Computed values

- monoclinic Pt6Pd4Si5 [C2, No. 5], substitutional Ni on the Pt site (Ni(Pt)) (site 5 of 6), 1 of 12 replaced: r²SCAN+rVV10 (remark: doubtful: it includes the strain energy of another functional's geometry) ΔE_sub 0.68 eV